Task: estimate the HSE06 result for a Ga dangling bond (backed by two As and one O) with added SH near the interface of Al2O3 on cation-terminated In0.5Ga0.5As(001) (depth 0.4 Å in In0.5Ga0.5As from interface 1, upper cation-terminated In0.5Ga0.5As(001)/Al2O3 interface) (remark: one site in one model; shallow levels aren't counted; a lower structure may be missing).
Answer: charge state stable throughout the band gap of In0.5Ga0.5As 0.00 e